First-principles data

the reaction Ti(CH3CH(CH3)OH)(CH3CH(CH3)O)2N* → Ti(CH3CH(CH3)O)2N* + CH3CH(CH3)OH* on N/Ti-terminated TiN(100) was studied in harmonic transition-state theory on r2SCAN+rVV10//rev-vdW-DF2 (remark: the same calculation in rev-vdW-DF2 missed its lab check on barriers), where its 200 °C forward rate constant, log10(k/s⁻¹) equals 8.3, its 300 °C forward rate constant, log10(k/s⁻¹) equals 9.2, its 400 °C forward rate constant, log10(k/s⁻¹) equals 9.8 and its lg(k_rev/s⁻¹) at 300 °C, site-normalised, unit coverages equals 12.1.